With ωB97X-D3(BJ), we obtain for gaseous Fe(OAc)2⁺ (sextet, cation of: bis(acetato)iron) a Hirshfeld partial charge on iron of 0.85 e, a Hirshfeld charge on each acetato ligand of 0.08 e, a Hirshfeld spin population ρ_spin(Fe) of 4.18 and a Hirshfeld spin population on each acetato ligand of 0.41. With transition-state theory on optB88-vdW//r²SCAN+rVV10, we obtain for bis(acetylacetonato)dicarbonylruthenium adsorbed on Cu₂O(100) model of the Cu native oxide, with 5.6 bridging OH sites per nm² (cell footprint 1.43 nm², gas pressure set to 10 Pa) (remark: not checked against measurements) a common logarithm of the fraction of sites occupied by the intact molecule at equilibrium at 250 °C, disregarding reactions of -5.0. With DD-r²SCAN, we obtain for a vacancy–O defect pair (V_N–O_N) in sinoite (disilicon dinitride oxide) (lowest-energy configuration for each charge state) (remark: not checked against measurements) a relaxation volume (charge state -2, electron reservoir at the VBM) of 7.4 Å³, a relaxation volume (charge state -2, electron reservoir at the CBM) of -12.8 Å³, a strain derivative of the defect formation energy, dE_f/dε, for biaxial tension in the (001) plane, q = -2, EF at the VBM of -118 meV/% and a ∂E_form/∂ε for [100] uniaxial loading with free lateral relaxation, tensile strain positive, charge -2, Fermi energy at the VBM of -29 meV/%. Calculations on wurtzite AlN with C replacing N at the 180° domain wall on (112̄0) (armchair inversion domain boundary, charge state -1, one defect per 107 Å² of wall area) with r²SCAN on r²SCAN+rVV10 geometries (remark: not checked against measurements; uncorrected for its images' field, which can attract the wall) yield a defect-to-DW binding energy (positive means attraction) of -0.006 eV and an absolute difference in defect energy between the two domains of 0.000 eV. Calculations on the gas-phase reaction AgCp → Ag + Cp with a collision-limit estimate on r²SCAN-D4//PBE0-D3(BJ) (remark: not checked against measurements) yield an upper limit of log10 k∞ (k∞ in s⁻¹) at 200 °C of 0.1, an upper limit of log10 k∞ (k∞ in s⁻¹) at 300 °C of 2.9 and an upper limit of log10 k∞ (k∞ in s⁻¹) at 400 °C of 4.9. Calculations on an In atom (neighbours O at 2.07, 2.08, 2.12 and 2.25 Å; nearest metal Ga at 2.96 Å; 2.14 Å from the defect) with the most spin in its sphere at an O vacancy (charge +1; the missing O was bonded to 2 In and 1 Ga; nearest metals Ga at 1.8 Å, In at 2.1 Å, In at 2.4 Å, In at 2.8 Å and Ga at 3.4 Å) in amorphous phase of In-Ga-Zn-O with 2:1:1 cation stoichiometry with HSE06 on r²SCAN geometries (remark: not checked against measurements; a learned potential made the glass; this method's Ga and In couplings were 30 to 70% too small in two measured radicals; the isotropic part lacks core polarization; this form is never the stable one in HSE06) yield a ¹¹⁵In hyperfine tensor average (Axx + Ayy + Azz)/3 of 2112 MHz, a ¹¹⁵In A-tensor principal value (smallest by absolute value) of 2034 MHz, an intermediate-magnitude principal value of the ¹¹⁵In hyperfine tensor of 2037 MHz and a ¹¹⁵In hyperfine interaction along the principal axis of strongest coupling of 2264 MHz. With rev-vdW-DF2, we obtain for CF₃CO* on Ir(111) a net Bader charge of the adsorbate of -0.38 e, a ΔΦ_ads at an area of 1.03 nm² per adsorbate of 0.15 eV and a highest harmonic wavenumber of the adsorbate of 1391 cm⁻¹. With r²SCAN, we obtain for H_i in a-InGaZnO₄ (defect charge -1, hydroxyl bridging Ga and Zn via its O, with bonds of 1.83 and 1.97 Å respectively, H to next O 1.52 Å) (remark: a learned potential made the glass; this method's wavenumbers just missed their lab check) a harmonic O–H bond-stretching wavenumber of 2900 cm⁻¹, a d_O-H of 1.003 Å and a H Bader charge of 0.64 e.